Calculated properties

clean Cu(111) compared with amorphous SiO$_2$ with an OH density of 4.1 nm⁻², initial uptake of HfCl4 after the inhibitor acetic acid (100 Pa; a full layer wherever it stays), at 10 Pa precursor
functional: transition-state theory on rev-vdW-DF2//r²SCAN+rVV10 (no better than guessing on published processes)
remark: this method missed its lab check on sticking probabilities; first steps on ideal surfaces, not a film's selectivity; one patch of a glass that a learned potential made; the slab has a lower form; this approach missed its lab check on selectivity; uptake on Cu(111) is rough; uptake on SiO2 may be too low
base-10 logarithm of the uptake rate on Cu(111) relative to SiO$_2$ at 150 °C: 5.2